r²SCAN on r²SCAN+rVV10 geometries run on bare cubic TaN(100), distorted, surface Ta atom (bonded to 5 N, and to O of the adsorbate; 0.3 Å below the adsorbate-free surface's top heavy atom) beside reacted MoOCl4 (split into Cl4Mo (on N and Ta) and O (on Ta)), coverage 0.65 per nm² (remark: the thin slab distorts; the surface is metastable, as it has a lower form; other products may be lower) finished: ground-state Bader charge of Ta = 2.44 e, atoms-in-molecules (AIM) charge on Ta with the core vacancy present and its charge counted = 2.01 e